The reaction H2O(g) → O(surface) + H2(g) on GaAs (110) surface, bare before adsorption, with 26.6 × 10¹⁴ O atoms/cm² adsorbed (1.35 nm² cell) was studied in RPA@PBEsol//r2SCAN+rVV10 (remark: r2SCAN+rVV10 missed its lab check on metals; a rebuilt layer, which a real surface needn't reach), where its mean reaction energy (from zero up to this coverage) equals 0.05 eV.